Simulation summary

Calculations on RbInO2 [R-3m] with HSE06 yield a total magnetic moment per atom of 0.00 μB/atom. With r2SCAN+rVV10, we obtain for RaTeI [C2/m] a total magnetic moment per atom of 0.00 μB/atom. Calculations on YAu2Sn [Fm-3m] (wavelength: 633, thickness: 10) with PBE, from the optical spectrum yield a plasma frequency of the conduction electrons of 6.42 eV. With HSE06, we obtain for BiGaO3 [Cmc21] (no spin) a theoretical bandgap energy of 4.16 eV. With linear response in PBEsol, we obtain for Cd3In [Pm-3m] an electron-phonon coupling constant λ of 0.65. Calculations on PZT 25/75 (Pb4ZrTi3O12) [I4mm] (temperature: 300, bands: hse06, carriers: holes, doping: 19) with AMSET (r2SCAN's bands fitted to HSE06's, with spin-orbit coupling) yield an AMSET-calculated hole mobility μh at room temperature of 36 cm2/V·s, an AMSET hole mobility along the second-best axis at room temperature of 43 cm2/V·s, a ratio of POP to total scattering rate for holes in the pristine crystal at room temperature of 77 %, a Fröhlich scattering rate for holes in the pristine material at room temperature of 62.2 per ps, a hole mobility at p = 10¹⁹ cm⁻³ and 300 K (AMSET) of 68 cm2/V·s and an electrical conductivity σ computed with AMSET for 10¹⁹ cm⁻³ hole doping at room temperature of 108 S/cm. Calculations on Y2SeS2 [Immm] with r2SCAN yield a V/N of 27.7 Å³/atom. With r2SCAN, we obtain for Cs2Sr2W3O12 [C2] an E_form of -2.65 eV per atom. Calculations on epsilon-tricopper antimonide [Pmmn] with r2SCAN yield a total magnetic moment per atom of 0.00 μB/atom. With PBE, we obtain for LaMgPb [P-62m] a total magnetic moment per atom of 0.00 μB/atom. With HSE06, we obtain for TaO2(CNO) [C2/m] a theoretical direct band gap of 3.41 eV. With r2SCAN, of the electrons alone, we obtain for IrBrCl2 [C2/m] a n_max − n_min of 0.434 and a real part of the refractive index of 2.221. Calculations on B33 ZrNi [Cmcm] with PBEsol yield a total magnetic moment per atom of 0.00 μB/atom. Calculations on SbO(OH) [P21] with r2SCAN+D4 yield a V/N of 12.9 Å³/atom. With r2SCAN, we obtain for DyWN2 [C2/m] an E_form of -1.29 eV per atom. Calculations on Cs2NiO2 [I4/mmm] with r2SCAN+rVV10 yield a D_calc of 4.65 g/cm^3, an energy above the convex hull of competing phases of -30 meV/atom and a cohesive energy per atom of 3.78 eV per atom.